Crystal	Symmetry	System	Functional	Remark	Result	observed
low cristobalite (silicon dioxide)	-	-	r²SCAN	-	computed energy band gap 6.33 eV	SiO2 (amorphous, fused silica): band gap 9.0 eV (298 K)
BiSb3Se2Te4	Cm	-	r2SCAN+rVV10	doubtful: the gap is so narrow that the bands may be crossed or inverted	computed energy band gap 0.08 eV	-
stannite Cu2MnSnS4	I-42m	+0.75% biaxial strain in the (001) plane	MACE-MPA-0 (machine-learned potential)	-	strain energy per atom 0.450 meV atom⁻¹; mean in-plane normal stress in the tension-positive convention 0.463 GPa	-
VLiSe2	R-3m	-	r²SCAN	-	magnetization M 0.50 μ_B/atom	-